We ran r2SCAN+rVV10 on the reaction Hf-O + HBr → Hf-Br + H-O of one molecule with one Hf-O bond in amorphous-phase HfO2 (at one 2.26 Å bond picked as typical, with the attacked Hf bonded to 7 O, and the leaving O to 4 Hf at angles of 103°, 114° and 137° to the bond, in the product) (remark: a learned potential made the glass; other bonds change too; the molecule falls apart with no barrier) and found that its distance from the attacked Hf to the leaving O is 3.81 Å, its distance from the attacked Hf to the molecule's Br is 2.81 Å, its distance from the molecule's Br to the transferred H is 2.39 Å and its distance from the leaving O to the transferred H is 0.97 Å.

When the reaction Hf-O + H2O → Hf-OH + H-O of one molecule with one Hf-O bond in amorphous HfSiO4 (at one 1.98 Å bond picked as typical, with the attacked Hf bonded to 6 O, and the leaving O to 1 Si and 1 Hf at an angle of 134° to the bond, with the molecule beside it, before it reacts) is calculated with r2SCAN+rVV10 (remark: a learned potential made the glass; other bonds change too), the distance from the attacked Hf to the leaving O is 1.99 Å, the distance from the attacked Hf to the molecule's O is 4.37 Å, the distance from the molecule's O to the transferred H is 0.97 Å and the distance from the leaving O to the transferred H is 3.88 Å.